Relaxed structures from a DFT study of interstitial Ni at the Si core of the Frank partial of vacancy type in SiC (P63mc)

They can include metastable forms and reference structures, such as a clean host or a free molecule. Learned potentials proposed many of the starting structures, and made any amorphous part.

The defect in the dipole's cell (C360NiSi360), relaxed in r2SCAN:
721
Lattice="15.9459 -19.0004 0.0069 16.0182 19.0004 0.1043 0 0 12.3107" pbc="T T T"
Si 21.26 -10.892 0.045
C 15.936 -9.063 0.032
C 21.249 -9.004 0.053
Si 19.472 -8.435 0.05
C 14.199 -6.476 0.051
C 19.481 -6.547 0.073
Si 15.985 -5.923 0.069
Si 21.235 -5.87 0.076
C 16.036 -4.054 0.106
C 21.255 -4.004 0.097
C 10.71 -3.7 0.068
Si 17.801 -3.436 0.112
Si 12.552 -3.332 0.105
C 8.988 2.856 0.12
Si 21.25 3.996 0.148
C 10.687 5.588 0.118
Si 7.112 5.735 0.068
C 16.013 5.92 0.125
C 21.275 5.858 0.107
Si 12.457 6.354 0.121
Si 17.772 6.565 0.116
C 7.121 7.64 0.066
C 12.465 8.23 0.099
C 17.77 8.457 0.091
Si 10.655 8.655 0.089
Si 15.993 9.063 0.092
C 10.658 10.534 0.069
C 17.885 -1.564 0.152
C 12.697 -1.509 0.188
Si 10.984 -0.873 0.237
Si 16.143 -0.936 0.163
Si 21.374 -0.914 0.151
C 16.133 0.927 0.196
Si 14.396 1.544 0.21
Si 19.549 1.55 0.226
C 14.299 3.401 0.164
C 19.497 3.421 0.158
Si 10.735 3.732 0.156
Si 16.037 4.048 0.155
C 11.046 0.914 0.296
C 21.286 0.917 0.308
Si 9.225 1.018 0.4
Si 6.349 0.233 1.222
C 4.484 -0.355 1.343
C 25.257 0.467 1.343
C 7.996 -3.31 1.405
C 2.618 -2.899 1.442
Si 4.449 -2.302 1.416
Si 0.775 0.329 1.422
C 16.773 -16.747 1.467
C 18.611 -14.198 1.519
C 13.227 -14.019 1.499
Si 15.026 -13.476 1.512
Si 20.4 -13.521 1.547
C 15.039 -11.556 1.542
C 9.725 -11.074 1.516
Si 13.284 -10.803 1.535
C 7.943 -8.371 1.5
Si 11.515 -8.129 1.537
C 6.162 -5.666 1.475
Si 7.968 -5.214 1.46
Si 24.241 -1.106 1.538
C 30.879 -0.301 1.534
Si 27.182 0.539 1.473
C 6.344 2.282 1.478
Si 2.656 2.88 1.468
C 20.396 -11.592 1.574
Si 18.604 -10.994 1.562
C 18.597 -9.094 1.581
C 13.266 -8.913 1.554
C 23.92 -8.764 1.601
Si 16.83 -8.449 1.577
Si 22.115 -8.315 1.596
C 16.846 -6.561 1.604
C 22.117 -6.446 1.611
C 11.522 -6.25 1.556
Si 18.612 -5.935 1.615
Si 13.342 -5.822 1.592
Si 23.863 -5.724 1.601
C 18.651 -4.062 1.644
C 13.402 -3.975 1.639
C 23.844 -3.902 1.598
Si 20.401 -3.405 1.643
Si 9.816 -3.007 1.61
Si 25.497 -2.993 1.592
C 29.1 -2.943 1.567
C 27.359 2.539 1.557
Si 29.18 3.041 1.572
Si 8.036 3.298 1.633
Si 23.877 3.815 1.575
C 8.025 5.206 1.619
C 23.929 5.663 1.587
Si 25.749 6.031 1.598
Si 9.773 6.078 1.647
Si 20.414 6.513 1.643
C 9.791 7.96 1.629
Si 7.977 8.358 1.606
C 15.123 8.407 1.635
C 20.416 8.396 1.621
Si 23.99 8.741 1.607
Si 13.326 8.916 1.632
Si 18.654 9.075 1.625
C 13.316 10.812 1.609
C 18.64 10.975 1.606
Si 11.508 11.271 1.602
Si 22.2 11.425 1.601
Si 16.857 11.625 1.604
C 11.494 13.187 1.589
C 16.838 13.551 1.582
Si 13.212 14.067 1.581
Si 18.634 14.175 1.575
Si 14.96 16.757 1.553
Si 15.188 -3.414 1.651
C 15.286 -1.552 1.7
C 20.506 -1.544 1.686
Si 13.557 -0.917 1.726
Si 18.744 -0.937 1.696
Si 16.968 1.558 1.734
C 11.683 3.311 1.707
C 16.901 3.433 1.697
C 22.094 3.367 1.69
Si 13.414 3.977 1.698
Si 18.646 4.053 1.692
C 13.374 5.826 1.664
C 18.642 5.929 1.659
Si 15.127 6.522 1.659
C 9.951 -1.179 1.805
C 13.574 0.923 1.759
C 18.706 0.927 1.755
Si 11.833 1.499 1.81
Si 22.176 1.521 1.886
C 8.765 -0.069 2.046
C 7.279 -0.556 2.609
Si 24.484 1.289 2.83
Si 7.177 -2.504 2.899
Si 3.556 0.308 2.916
C 14.032 -16.678 3.004
Si 15.865 -16.089 3.013
C 15.908 -14.161 3.046
Si 12.377 -13.272 3.04
Si 8.845 -7.834 3.038
C 8.832 -5.937 3.017
Si 5.309 -4.941 3.006
C 5.34 -2.998 2.965
C 1.706 -0.322 2.953
C 3.579 2.239 2.998
Si 5.398 2.905 3.026
Si 17.708 -13.551 3.062
C 17.714 -11.631 3.093
C 12.38 -11.359 3.069
Si 15.941 -10.957 3.086
Si 21.26 -10.892 3.121
Si 10.634 -10.544 3.056
C 15.936 -9.063 3.108
C 21.249 -9.003 3.129
C 10.6 -8.656 3.069
Si 14.18 -8.352 3.1
Si 19.472 -8.434 3.126
Si 24.794 -8.062 3.141
C 14.199 -6.476 3.128
C 19.481 -6.547 3.149
C 24.797 -6.19 3.138
Si 15.985 -5.923 3.146
Si 10.662 -5.561 3.094
Si 26.519 -5.298 3.134
C 10.71 -3.7 3.145
C 26.49 -3.366 3.129
Si 22.992 -3.323 3.136
Si 28.145 -2.345 3.1
C 23.174 -1.426 3.115
C 28.05 -0.261 3.051
Si 29.946 0.363 3.073
C 24.697 3.111 3.091
Si 26.541 3.359 3.102
C 5.378 4.867 3.079
C 26.595 5.28 3.128
Si 7.112 5.735 3.144
Si 23.07 6.346 3.135
C 7.121 7.64 3.141
C 23.072 8.22 3.143
C 10.658 10.535 3.14
C 21.301 10.854 3.142
C 15.976 10.966 3.146
Si 14.176 11.521 3.137
Si 19.536 11.588 3.14
C 14.151 13.46 3.112
C 19.525 13.509 3.118
Si 15.925 14.18 3.117
C 15.889 16.115 3.098
Si 17.717 16.753 3.083
Si 21.235 -5.87 3.152
C 16.036 -4.054 3.184
C 21.255 -4.003 3.173
Si 17.801 -3.435 3.19
Si 12.552 -3.332 3.182
C 17.885 -1.564 3.231
Si 16.143 -0.936 3.241
Si 21.376 -0.913 3.233
C 8.988 2.856 3.198
C 14.3 3.401 3.242
C 19.497 3.421 3.235
Si 10.735 3.732 3.233
Si 16.038 4.048 3.232
Si 21.25 3.997 3.224
C 10.687 5.588 3.194
C 16.013 5.92 3.202
C 21.274 5.859 3.183
Si 12.457 6.354 3.197
Si 17.772 6.565 3.194
C 12.464 8.23 3.174
C 17.769 8.457 3.169
Si 10.655 8.655 3.163
Si 21.318 8.964 3.155
Si 15.992 9.063 3.169
C 12.696 -1.509 3.266
Si 10.984 -0.873 3.315
C 16.135 0.927 3.274
Si 14.397 1.544 3.287
Si 19.55 1.551 3.303
C 11.046 0.914 3.374
C 21.289 0.918 3.387
Si 9.225 1.018 3.477
Si 6.35 0.233 4.3
C 4.486 -0.355 4.42
C 25.261 0.477 4.424
C 16.776 -16.743 4.546
Si 7.968 -5.214 4.538
C 7.996 -3.31 4.482
C 2.621 -2.901 4.519
Si 4.451 -2.302 4.493
Si 0.776 0.33 4.502
Si 2.658 2.881 4.545
C 18.614 -14.196 4.596
C 13.23 -14.002 4.575
Si 15.031 -13.466 4.59
Si 20.402 -13.52 4.624
C 15.041 -11.55 4.62
C 9.724 -11.065 4.59
Si 18.606 -10.991 4.638
Si 13.285 -10.799 4.611
C 13.266 -8.91 4.631
C 7.942 -8.37 4.577
Si 11.514 -8.129 4.614
C 11.521 -6.25 4.633
C 6.162 -5.666 4.553
C 29.113 -3 4.619
Si 24.253 -1.103 4.623
C 30.873 -0.298 4.619
Si 27.188 0.589 4.572
C 6.345 2.282 4.556
C 27.357 2.583 4.627
Si 29.183 3.064 4.65
Si 23.875 3.824 4.648
Si 13.223 14.015 4.644
Si 14.96 16.754 4.639
C 20.397 -11.591 4.651
C 18.597 -9.092 4.658
C 23.918 -8.77 4.675
Si 16.831 -8.448 4.654
Si 22.114 -8.317 4.673
C 16.847 -6.56 4.681
C 22.114 -6.448 4.687
Si 18.613 -5.934 4.692
Si 13.342 -5.822 4.669
Si 23.859 -5.73 4.677
C 18.653 -4.062 4.722
C 13.402 -3.975 4.717
C 23.837 -3.908 4.674
Si 15.188 -3.414 4.728
Si 20.404 -3.404 4.722
Si 9.816 -3.007 4.687
Si 25.489 -3.012 4.665
Si 8.036 3.298 4.71
C 8.025 5.206 4.696
C 23.928 5.67 4.66
C 13.374 5.826 4.741
C 18.643 5.928 4.736
Si 25.746 6.044 4.668
Si 9.773 6.077 4.724
Si 15.128 6.52 4.737
Si 20.415 6.513 4.72
C 9.791 7.959 4.705
Si 7.976 8.354 4.682
C 15.125 8.405 4.712
C 20.417 8.396 4.698
Si 23.989 8.743 4.683
Si 13.329 8.911 4.707
Si 18.655 9.074 4.703
C 13.32 10.805 4.68
C 18.641 10.974 4.683
Si 11.51 11.254 4.674
Si 22.199 11.425 4.678
Si 16.857 11.621 4.68
C 11.495 13.163 4.66
C 16.838 13.546 4.658
Si 18.635 14.174 4.652
C 15.285 -1.552 4.777
C 20.508 -1.543 4.766
Si 13.557 -0.917 4.803
Si 18.746 -0.937 4.775
C 13.574 0.923 4.836
C 18.708 0.927 4.833
Si 16.969 1.558 4.812
C 11.683 3.311 4.784
C 16.902 3.433 4.775
C 22.092 3.372 4.766
Si 13.414 3.977 4.775
Si 18.646 4.053 4.769
C 9.951 -1.179 4.883
Si 11.833 1.499 4.887
Si 22.177 1.527 4.965
C 8.765 -0.069 5.123
C 7.279 -0.556 5.687
Si 24.479 1.31 5.9
C 5.34 -2.999 6.043
Si 7.177 -2.505 5.976
C 1.71 -0.322 6.029
Si 3.559 0.308 5.993
C 14.059 -16.621 6.082
Si 15.879 -16.062 6.091
C 15.92 -14.142 6.124
Si 17.715 -13.541 6.139
Si 12.38 -13.254 6.117
C 12.383 -11.348 6.146
Si 10.633 -10.542 6.134
C 10.599 -8.655 6.147
Si 8.845 -7.833 6.116
C 8.831 -5.936 6.095
Si 5.309 -4.942 6.084
Si 29.956 0.442 6.142
C 3.582 2.24 6.075
Si 5.399 2.906 6.103
C 17.718 -11.624 6.171
Si 15.944 -10.952 6.163
Si 21.261 -10.892 6.199
C 15.937 -9.059 6.185
C 21.249 -9.004 6.207
Si 14.18 -8.35 6.177
Si 19.472 -8.434 6.204
Si 24.788 -8.079 6.218
C 14.199 -6.475 6.205
C 19.482 -6.546 6.227
C 24.782 -6.215 6.215
Si 15.985 -5.922 6.224
Si 21.236 -5.87 6.23
Si 10.661 -5.561 6.172
Si 26.498 -5.368 6.208
C 10.71 -3.7 6.223
C 26.452 -3.474 6.195
Si 22.998 -3.322 6.217
Si 28.139 -2.671 6.159
C 23.182 -1.423 6.195
C 28.072 0.055 6.152
C 24.697 3.13 6.163
Si 26.533 3.416 6.167
C 5.379 4.867 6.157
C 26.592 5.316 6.198
Si 7.113 5.734 6.221
Si 23.072 6.347 6.214
C 7.121 7.639 6.219
C 23.074 8.221 6.221
C 17.772 8.454 6.246
Si 10.656 8.649 6.241
Si 21.319 8.964 6.233
Si 15.996 9.057 6.246
C 10.657 10.526 6.217
C 21.301 10.854 6.22
C 15.98 10.957 6.223
Si 14.181 11.503 6.213
Si 19.536 11.587 6.218
C 14.155 13.43 6.188
C 19.524 13.508 6.196
Si 15.925 14.167 6.193
C 15.9 16.107 6.169
Si 17.724 16.752 6.159
C 16.036 -4.054 6.261
C 21.259 -4.003 6.252
Si 17.801 -3.435 6.267
Si 12.552 -3.332 6.26
C 17.884 -1.564 6.308
C 12.696 -1.509 6.343
Si 16.142 -0.936 6.318
Si 21.38 -0.911 6.312
C 8.988 2.856 6.275
C 14.299 3.401 6.319
C 19.498 3.421 6.313
Si 10.735 3.731 6.31
Si 16.038 4.047 6.31
Si 21.251 3.999 6.302
C 10.687 5.588 6.272
C 16.014 5.919 6.279
C 21.276 5.86 6.261
Si 12.458 6.353 6.275
Si 17.774 6.563 6.271
C 12.467 8.228 6.252
Si 10.983 -0.873 6.392
C 16.134 0.927 6.351
Si 14.397 1.544 6.365
Si 19.551 1.551 6.382
C 11.046 0.914 6.451
C 21.291 0.919 6.467
Si 9.225 1.019 6.555
Si 6.35 0.233 7.378
C 4.486 -0.355 7.499
C 25.248 0.52 7.494
C 16.782 -16.736 7.623
C 6.161 -5.666 7.63
Si 7.967 -5.214 7.616
C 7.996 -3.31 7.56
C 2.62 -2.901 7.598
Si 4.451 -2.303 7.572
Si 0.783 0.335 7.577
Si 27.154 0.8 7.621
C 6.345 2.283 7.634
Si 2.662 2.885 7.623
C 18.617 -14.192 7.674
C 13.238 -13.978 7.653
Si 15.038 -13.452 7.667
Si 20.404 -13.519 7.703
C 20.399 -11.59 7.73
C 15.045 -11.54 7.698
C 9.726 -11.065 7.672
Si 18.608 -10.989 7.717
Si 13.287 -10.795 7.691
C 18.598 -9.09 7.736
C 13.267 -8.908 7.71
C 7.942 -8.37 7.655
Si 16.831 -8.447 7.732
Si 11.514 -8.129 7.693
C 11.521 -6.25 7.711
Si 13.342 -5.822 7.747
C 29.17 -3.14 7.719
Si 25.512 -3.013 7.748
Ni 28.432 -1.257 7.735
Si 24.278 -1.093 7.691
C 30.878 -0.283 7.689
C 27.34 2.705 7.705
Si 29.19 3.102 7.727
Si 23.877 3.824 7.73
C 23.93 5.67 7.742
C 11.488 13.139 7.745
C 16.837 13.544 7.738
Si 13.227 13.957 7.736
Si 18.634 14.172 7.73
Si 14.987 16.726 7.709
C 23.917 -8.775 7.756
Si 22.114 -8.318 7.752
C 16.847 -6.56 7.76
C 22.114 -6.449 7.766
Si 18.613 -5.934 7.77
Si 23.86 -5.732 7.756
C 18.652 -4.062 7.799
C 13.402 -3.975 7.794
C 23.848 -3.908 7.753
Si 15.188 -3.414 7.806
Si 20.403 -3.405 7.798
Si 9.816 -3.007 7.765
C 20.505 -1.544 7.84
Si 8.036 3.298 7.788
C 22.094 3.372 7.846
Si 18.646 4.052 7.848
C 8.025 5.206 7.774
C 13.374 5.825 7.819
C 18.644 5.928 7.814
Si 25.748 6.044 7.753
Si 9.774 6.077 7.803
Si 15.129 6.519 7.815
Si 20.416 6.513 7.799
C 9.792 7.958 7.784
Si 7.976 8.351 7.761
C 15.127 8.402 7.79
C 20.418 8.395 7.776
Si 23.99 8.743 7.762
Si 13.331 8.908 7.787
Si 18.656 9.073 7.781
C 13.323 10.802 7.763
C 18.641 10.973 7.761
Si 11.509 11.239 7.757
Si 22.199 11.425 7.756
Si 16.857 11.618 7.759
C 15.285 -1.552 7.855
Si 13.557 -0.917 7.881
Si 18.744 -0.937 7.851
C 13.574 0.923 7.913
C 18.705 0.927 7.909
Si 16.967 1.558 7.889
C 11.682 3.312 7.862
C 16.902 3.433 7.852
Si 13.414 3.976 7.853
C 9.951 -1.179 7.961
Si 11.833 1.499 7.965
Si 22.171 1.527 8.052
C 8.765 -0.069 8.201
C 7.279 -0.556 8.765
Si 24.466 1.306 8.994
C 5.34 -2.999 9.121
Si 7.177 -2.505 9.054
C 1.709 -0.321 9.107
C 28.069 0.115 9.135
Si 3.559 0.309 9.071
C 14.063 -16.611 9.156
Si 15.881 -16.057 9.166
C 15.921 -14.139 9.201
Si 17.716 -13.539 9.217
Si 12.38 -13.256 9.2
C 17.719 -11.623 9.249
C 12.383 -11.349 9.225
Si 15.945 -10.952 9.243
Si 10.634 -10.543 9.216
C 10.599 -8.655 9.226
Si 8.845 -7.834 9.194
C 8.832 -5.936 9.173
Si 10.661 -5.561 9.25
Si 5.309 -4.942 9.162
Si 29.957 0.456 9.227
C 3.581 2.24 9.154
Si 5.399 2.906 9.182
C 5.379 4.867 9.235
Si 17.724 16.753 9.24
Si 21.261 -10.892 9.278
C 15.937 -9.059 9.265
C 21.249 -9.004 9.286
Si 14.18 -8.35 9.257
Si 19.472 -8.434 9.283
Si 24.787 -8.08 9.297
C 14.199 -6.475 9.284
C 19.482 -6.546 9.306
C 24.781 -6.216 9.296
Si 15.985 -5.922 9.302
Si 21.236 -5.87 9.309
Si 26.497 -5.372 9.295
C 16.036 -4.054 9.339
C 21.258 -4.003 9.328
C 10.71 -3.7 9.301
C 26.452 -3.48 9.295
Si 17.801 -3.436 9.344
Si 12.552 -3.332 9.338
Si 22.997 -3.322 9.288
Si 28.145 -2.694 9.287
C 23.179 -1.423 9.257
C 24.697 3.126 9.251
Si 26.533 3.407 9.273
C 26.593 5.309 9.297
Si 7.113 5.734 9.301
C 21.276 5.859 9.34
Si 23.072 6.346 9.294
Si 17.774 6.563 9.349
C 7.121 7.639 9.299
C 12.467 8.228 9.331
C 23.074 8.22 9.3
C 17.772 8.454 9.324
Si 10.656 8.649 9.322
Si 21.319 8.964 9.311
Si 15.996 9.057 9.325
C 10.657 10.526 9.302
C 21.301 10.854 9.298
C 15.98 10.957 9.303
Si 14.181 11.503 9.305
Si 19.536 11.587 9.296
C 14.154 13.431 9.29
C 19.524 13.508 9.274
Si 15.925 14.167 9.275
C 15.899 16.107 9.254
C 17.884 -1.564 9.385
C 12.696 -1.509 9.421
Si 16.142 -0.936 9.396
Si 21.377 -0.913 9.384
C 16.134 0.927 9.428
Si 14.396 1.544 9.442
C 8.988 2.856 9.353
C 14.299 3.401 9.397
C 19.497 3.421 9.391
Si 10.735 3.731 9.389
Si 16.038 4.047 9.388
Si 21.251 3.998 9.381
C 10.687 5.588 9.351
C 16.014 5.919 9.358
Si 12.458 6.353 9.354
Si 10.984 -0.873 9.47
C 11.046 0.914 9.529
C 21.28 0.917 9.544
Si 19.545 1.55 9.46
Si 9.225 1.019 9.633
Si 6.35 0.233 10.456
C 7.996 -3.31 10.638
Si 4.451 -2.302 10.65
C 4.485 -0.355 10.577
C 25.257 0.476 10.573
C 16.776 -16.742 10.698
C 13.23 -14.002 10.733
Si 15.031 -13.465 10.745
C 7.942 -8.371 10.733
C 6.162 -5.666 10.708
Si 7.968 -5.214 10.694
C 2.621 -2.901 10.677
Si 0.774 0.331 10.653
Si 27.182 0.598 10.687
C 6.344 2.282 10.712
Si 2.658 2.882 10.701
C 18.614 -14.195 10.752
Si 20.402 -13.52 10.781
C 20.398 -11.591 10.808
C 15.041 -11.549 10.775
C 9.725 -11.068 10.753
Si 18.606 -10.991 10.796
Si 13.285 -10.8 10.77
C 18.597 -9.092 10.815
C 13.266 -8.911 10.788
C 23.918 -8.77 10.838
Si 16.831 -8.448 10.811
Si 22.114 -8.317 10.83
Si 11.514 -8.13 10.771
C 16.847 -6.56 10.838
C 22.113 -6.449 10.845
C 11.521 -6.251 10.789
Si 18.613 -5.935 10.848
Si 13.342 -5.822 10.825
Si 23.858 -5.73 10.836
C 23.836 -3.909 10.832
Si 9.816 -3.007 10.843
Si 25.488 -3.014 10.829
C 29.117 -3.013 10.831
Si 24.253 -1.105 10.763
C 30.869 -0.295 10.758
C 27.355 2.582 10.799
Si 29.183 3.066 10.806
Si 23.876 3.82 10.811
C 23.929 5.667 10.823
Si 25.748 6.039 10.838
Si 7.976 8.354 10.841
Si 23.99 8.742 10.841
C 13.32 10.805 10.847
C 18.641 10.974 10.84
Si 11.51 11.253 10.842
Si 22.199 11.425 10.834
Si 16.857 11.621 10.838
C 11.495 13.161 10.83
C 16.838 13.546 10.817
Si 13.225 14.01 10.832
Si 18.634 14.174 10.809
Si 14.96 16.754 10.778
C 18.652 -4.062 10.877
C 13.402 -3.975 10.872
Si 15.188 -3.414 10.884
Si 20.403 -3.405 10.876
C 15.286 -1.552 10.933
C 20.505 -1.545 10.917
Si 18.744 -0.938 10.928
Si 8.036 3.298 10.866
C 11.683 3.311 10.94
C 16.901 3.433 10.931
C 22.094 3.368 10.924
Si 13.414 3.977 10.931
Si 18.646 4.053 10.926
C 8.025 5.206 10.853
C 13.374 5.826 10.898
C 18.643 5.928 10.892
Si 9.774 6.077 10.881
Si 15.128 6.52 10.893
Si 20.415 6.513 10.877
C 9.791 7.959 10.864
C 15.126 8.404 10.869
C 20.417 8.395 10.854
Si 13.329 8.911 10.867
Si 18.655 9.074 10.859
C 9.951 -1.179 11.038
Si 13.557 -0.917 10.958
C 13.574 0.923 10.991
C 18.704 0.926 10.988
Si 11.833 1.499 11.043
Si 16.966 1.558 10.968
Si 22.173 1.522 11.119
C 8.765 -0.069 11.279
C 7.279 -0.556 11.843
Si 7.177 -2.504 12.132
Si 3.556 0.308 12.148
Si 24.48 1.288 12.063
C 14.032 -16.677 12.232
Si 15.865 -16.088 12.243
Si 5.309 -4.942 12.239
C 5.34 -2.998 12.199
C 1.705 -0.321 12.183
C 3.579 2.239 12.231
C 15.908 -14.161 12.278
Si 17.708 -13.55 12.294
Si 12.377 -13.272 12.277
C 17.714 -11.631 12.326
C 12.38 -11.36 12.303
Si 15.941 -10.957 12.321
Si 10.634 -10.545 12.293
C 10.6 -8.657 12.304
Si 14.18 -8.352 12.334
Si 8.845 -7.834 12.272
C 8.832 -5.937 12.25
Si 10.662 -5.561 12.328
Si 28.145 -2.348 12.333
C 23.172 -1.427 12.338
C 28.051 -0.262 12.254
Si 29.945 0.364 12.299
Si 5.398 2.905 12.259
C 24.697 3.109 12.327
Si 26.54 3.358 12.344
C 5.378 4.867 12.313
C 15.89 16.115 12.325
Si 17.717 16.753 12.315
Si 24.794 -8.062 12.375
C 24.796 -6.19 12.372
Si 26.519 -5.299 12.369
C 26.489 -3.367 12.36
Si 22.992 -3.323 12.37
C 26.595 5.279 12.37
Si 23.071 6.344 12.372
C 23.073 8.219 12.378
Si 21.319 8.964 12.389
C 21.301 10.854 12.376
C 15.976 10.965 12.381
Si 14.176 11.52 12.382
Si 19.536 11.588 12.374
C 14.152 13.457 12.369
C 19.525 13.509 12.352
Si 15.925 14.18 12.352
